Simulation summary

CoCp(CO)2 adsorbed on Si(100)-(2×1), with one F on each dimer atom, coverage 0.85 per nm², intact / HSE06-D3//r2SCAN+rVV10 (remark: not checked against measurements; at best metastable, as a reacted form is lower in r2SCAN+rVV10) / adsorption energy (negative if bound) -0.56 eV
AlMe adsorbed on α-cristobalite SiO2(101) with 4.9 single silanols per nm², coverage 0.61 per nm², intact / RPBE-D3//r2SCAN+rVV10 (remark: the same calculation in r2SCAN+rVV10 missed its lab check) / adsorption energy (negative if bound) -0.55 eV
RuCp2 adsorbed on bare monoclinic HfO2(001), coverage 0.95 per nm², intact / RPBE-D3//r2SCAN+rVV10 (remark: not checked against measurements; the surface is metastable, as it has a lower form; a bond of the surface opens) / adsorption energy (negative if bound) -0.89 eV
Co(CO)₃(NO) on an a-Al₂O₃ surface with an OH density of 7.2 nm⁻², coverage 0.90 per nm², intact / HSE06-D3//r2SCAN+rVV10 (remark: not checked against measurements; one small patch, and a learned potential made the glass; the surface is metastable, as it has a lower form) / adsorption energy (negative if bound) -0.71 eV